{"formula": "Mo2VTi2", "case": "slab model of the (0001) surface, about 14 Å thick, orientation given in the ordered crystal's axes, with niobium in place of the outermost titanium", "xc": "PBEsol", "mean distance to the nearest neighbour [Å]": 2.596, "height between the outermost atoms [Å]": 12.25, "distance from a replaced site to the nearest atom of the rest of the film [Å]": 2.547}
{"formula": "NiCoLaP2(100) slab", "sg": "I-4m2", "case": "7.6 Å thick film", "xc": "r2SCAN", "mean distance to the nearest neighbour [Å]": 2.360, "distance between the film's outermost nuclei [Å]": 5.978, "shortest distance between two atoms [Å]": 2.135}
{"formula": "Al4Co2Ru3Nb(110) slab", "sg": "P4mm", "case": "4.2 Å thick film", "xc": "PBEsol", "mean distance to the nearest neighbour [Å]": 2.457, "distance between the film's outermost nuclei [Å]": 2.365, "shortest distance between two atoms [Å]": 2.373}
{"formula": "bcc chromium(311) slab", "case": "6.4 Å thick film", "xc": "r2SCAN", "mean distance to the nearest neighbour [Å]": 2.244, "distance between the film's outermost nuclei [Å]": 5.496, "shortest distance between two atoms [Å]": 2.133}
{"formula": "Sn2BaTe3(110) slab", "sg": "Pmc2_1", "case": "8.2 Å thick film", "xc": "HSE06", "mean distance to the nearest neighbour [Å]": 2.986, "distance between the film's outermost nuclei [Å]": 8.271, "shortest distance between two atoms [Å]": 2.833}
{"formula": "Cd3BeS2Te2(11-20) slab", "sg": "R3m", "case": "8.4 Å thick film", "xc": "HSE06", "mean distance to the nearest neighbour [Å]": 2.406, "distance between the film's outermost nuclei [Å]": 7.631, "shortest distance between two atoms [Å]": 1.986}
{"formula": "Al2Ga2Rh3(0001) slab", "sg": "R-3m", "case": "20.2 Å thick film", "xc": "r2SCAN", "mean distance to the nearest neighbour [Å]": 2.529, "distance between the film's outermost nuclei [Å]": 18.65, "shortest distance between two atoms [Å]": 2.502}
{"formula": "PtHoSi(100) slab", "sg": "Pnma", "case": "3.5 Å thick film", "xc": "PBEsol", "mean distance to the nearest neighbour [Å]": 2.516, "distance between the film's outermost nuclei [Å]": 2.721, "shortest distance between two atoms [Å]": 2.365}
{"formula": "SnPd6Ca2(0001) slab", "sg": "P-3m1", "case": "6.0 Å thick film", "xc": "r2SCAN", "mean distance to the nearest neighbour [Å]": 2.675, "distance between the film's outermost nuclei [Å]": 3.819, "shortest distance between two atoms [Å]": 2.570}
{"formula": "Sn2Au2CaSr(11-20) slab", "sg": "P-3m1", "case": "7.2 Å thick film", "xc": "PBEsol", "mean distance to the nearest neighbour [Å]": 2.901, "distance between the film's outermost nuclei [Å]": 5.433, "shortest distance between two atoms [Å]": 2.728}
{"formula": "AgFe2S3(001) slab", "sg": "P2_1/c", "case": "10.6 Å thick film", "xc": "PBEsol", "remark": "doubtful", "mean distance to the nearest neighbour [Å]": 2.186, "distance between the film's outermost nuclei [Å]": 9.402, "shortest distance between two atoms [Å]": 2.098}
{"formula": "CoBa2N2(010) slab", "sg": "C2/m", "case": "11.2 Å thick film", "xc": "PBEsol", "mean distance to the nearest neighbour [Å]": 2.113, "distance between the film's outermost nuclei [Å]": 8.496, "shortest distance between two atoms [Å]": 1.784}